Calculated properties

LDA gives wurtzite AlN with 16.7% Zn and 16.7% Si on the cation sublattice ((0001) film at +2% biaxial strain, one quasi-random Al32Zn8Si8N48 cell, uniform polarization reversal through the layered hexagonal structure) (remark: the same calculation in r2SCAN+rVV10 missed its lab check; real films switch at far lower fields) an intrinsic coercive field from the path's steepest slope (forward) of 32.8 MV/cm and an intrinsic coercive field from the path's steepest slope (backward) of 32.7 MV/cm. r²SCAN+rVV10 predicts that a ferroelectric Pca2_1 ZrO2(111) film sandwiched between Ru(0001) electrodes under short-circuit conditions (6 cation planes thick, hcp Ru strained to fit the film, abrupt single-domain model, polarization counted from cubic fluorite, with 1/2 O removed for each outermost cation at its top interface, polarized away from the top interface) (remark: not checked against measurements) has a shift of the top interface's electron barrier from the stoichiometric interface's of -0.20 eV. r²SCAN ΔSCF on r²SCAN+rVV10 geometries predicts that a Hf atom (in C6H16HfN2; bonded to 2 N, and to 3 O of the surface) of the adsorbed product of the step O-H* + O-Hf(NEtMe)3* → (O)2Hf(NEtMe)2* + HNEtMe (earlier: Hf(NEtMe)4 binds at O-H and loses NEtMe as HNEtMe) on a-HfO2 functionalized with OH at 6.7 groups/nm² (coverage 0.84 per nm²) (remark: not checked against measurements; one small patch, and a learned potential made the glass; the product may have lower forms; less sure for a transition metal in a compound) has a core-level Hf 4f7/2 binding-energy shift (relative to Hf bonded to 4 N in gaseous Hf(NEtMe)4) of 0.04 eV, an initial-state part of the Hf 4f7/2 shift (relative to Hf bonded to 4 N in gaseous Hf(NEtMe)4) of 0.76 eV and a final-state (screening) part of the Hf 4f7/2 shift (relative to Hf bonded to 4 N in gaseous Hf(NEtMe)4) of -0.72 eV. r²SCAN gives diffusion of the pair of substitutional Mg and a vacancy on Ni sites along the (110) twin boundary in MnP-type NiSi (remark: not checked against measurements; the defect's lowest form includes an antisite, and might come apart) a segregation energy from the same defect in bulk NiSi (negative if bound) of -1.62 eV. HSE gives the fluorine-nitrogen pair (FO–NO) in rutile germanium(IV) oxide in P42/mnm, no. 136 (charge +1, spin 1/2, about C2v symmetry, nucleus: Ge with 5 O at 1.86 to 1.88 Å and 1 N at 1.97 Å, 1.97 Å from the atom with the most spin) a quadrupole coupling eQVzz/h of ⁷³Ge of -11.9 MHz, a field-gradient asymmetry η of 0.54, a net spin on the atom (in its Voronoi cell) of -0.007 electrons, a net s spin on the atom (in its PAW sphere) of -0.004 electrons and a net p spin on the atom (in its PAW sphere) of -0.009 electrons. r²SCAN on HSE06 geometries gives lead replacing aluminum (PbAl) in sapphire (aluminum(III) oxide) (charge 0, spin 1/2, about C3 symmetry, nucleus: Al with 6 O at 1.81 to 1.99 Å, 3.17 Å from the atom with the most spin, mean of 3 alike) a quadrupole coupling eQVzz/h of ²⁷Al of -4.05 MHz and a net spin on the atom (in its Voronoi cell) of -0.001 electrons. r²SCAN with semicore states gives an O atom (bonded to 3 Ga at 1.83 to 2.07 Å) in amorphous Ga2O3 (defect-free, quenched sample 7) (remark: such values missed their lab check; a learned potential made the glass) a quadrupole coupling C_Q of ¹⁷O of 5.35 MHz. PBEsol + non-self-consistent spin-orbit coupling on rescaled r²SCAN geometries predicts that an unsupported (111) film with a thickness of 0.64 nm, made of tantalum(III) nitride in Fm-3m, no. 225 (5 atomic layers, both faces Ta-terminated, 300 K, current along [10-1]) (remark: not checked against measurements) has a ballistic conductance per width (Fermi level shifted by -0.2 eV) of 4.75 G₀/nm, a ballistic conductance per width (Fermi level shifted by -0.1 eV) of 4.36 G₀/nm, a ballistic conductance per width (Fermi level shifted by +0.1 eV) of 6.58 G₀/nm and a ballistic conductance per width (Fermi level shifted by +0.2 eV) of 7.41 G₀/nm.